Simulation summary

Calculations on TiNbO4 (I-4m2) (+2% uniaxial strain along [001]) with DFT-r2SCAN yield a net spin moment of 0.11 μB per atom. With LMBJ, we obtain for K3Cu3P2 (R-3m) a theoretical lowest direct bandgap of 1.799 eV. Calculations on Cd3Hg2Zn3S8 (P3m1) (at 3 GPa) with PET-MAD-S 1.6+D3(BJ) (machine-learned potential) (remark: without LO-TO splitting) yield a highest Γ-point phonon frequency of 360 cm^-1. Calculations on YPd5Ga (P4/mmm) (same cell size and shape as YPd5Si) with DFT-PBEsol yield a density of states within about 0.2 eV of the Fermi energy of 0.384 states/eV per atom. With AM05, we obtain for MoCu3 (Pmmn) a density of states within about 0.2 eV of the Fermi energy of 0.860 states/eV per atom. Calculations on SmIr2Sn2 (I4/mmm) with DFT-HSE06 yield a theoretical band gap of 0.00 eV. Calculations on BaCaIr2Ge6 (Amm2) with DFT-r2SCAN yield a formation energy from the elements of -0.54 eV/atom. With DFT-r2SCAN, we obtain for Al4P2AsSb (Amm2) (-1.5% biaxial strain parallel to (001)) a unit-cell edge length a of 3.967 Å, a unit-cell parameter b of 7.940 Å, a cell parameter along the c axis of 11.57 Å, a crystallographic density D_x of 3.341 g cm⁻³, an average nearest-neighbour interatomic distance of 2.417 Å and a shortest As nearest-neighbour distance of 2.454 Å. Calculations on YScAl2N4 (P2/m) (+3.6% biaxial strain parallel to (001)) with DFT-PBEsol yield a strain energy per atom of 39.57 meV per atom and a half-trace of the in-plane stress tensor (compression negative) of 15.90 GPa. Calculations on Cs2BaCl2Br2 (I4/mmm) with DFT-PBEsol yield a formation energy from the elements of -2.15 eV/atom. With DFT-HSE06, we obtain for ScBiO4 (C2/c) (remark: doubtful) a harmonic mean of the directional hole effective masses of 4.460 m0. Calculations on YRuRh2C (P4/mmm) with DFT-PBEsol yield a density of states within about 0.2 eV of the Fermi energy of 0.629 states/eV per atom, a Hill-averaged shear modulus G_H of 104.1 GPa, a Young's modulus (Voigt–Reuss–Hill average) of 271.1 GPa, an elastic stiffness constant C11 of 385.3 GPa, an elastic stiffness constant C12 of 138.4 GPa and an elastic stiffness constant C13 of 144.7 GPa.